Computed values

Formula	Case	Functional	Remark	Result
non-crystalline HfO2 with 6.7 surface OH groups per square nanometer	(cyclopentadienyl)tris(dimethylamido)hafnium adsorbed on a full inhibitor layer of trimethoxy(propyl)silane (bound by Si(nPr)(OMe)3 + H* → SiC5H13O2* + CH4O; 2.5 per nm²), less one molecule per cell,, 1.19 nm² cell	transition-state theory on HSE06-D3(BJ)//r2SCAN+rVV10	not checked against measurements; one patch of a glass that a learned potential made; with estimated vibrations	Arrhenius activation energy of molecular desorption (250 °C) 1.02 eV; log10 of the rate constant of molecular desorption in s⁻¹ (150 °C) 6.9; log10 of the rate constant of molecular desorption in s⁻¹ (250 °C) 9.3; log10 of the rate constant of molecular desorption in s⁻¹ (350 °C) 10.8
wurtzite Al0.75Sc0.25N doped with Zr (6.25% of cation sites), charge-compensated by cation vacancies (2.08% of cation sites)	(0001) film at -2% biaxial strain, one quasi-random Al32Sc12Zr3N48 cell	r²SCAN	not checked against measurements	static permittivity perpendicular to c (at fixed strain) 9.49; static permittivity along c (at fixed strain) 13.81